Calculations on the (010) surface of Ca3Ni2Sn4 (C2/m) (9.1 Å film) with DFT (LDA) (remark: doubtful: it includes the strain energy of another functional's geometry) yield a γ_surf of 1.02 J m⁻². Calculations on a (1 0 0)-oriented surface of RbNaO (P4/nmm) (8.1 Å thick) with hybrid DFT (HSE06) yield a γ_surf of 0.29 J m⁻².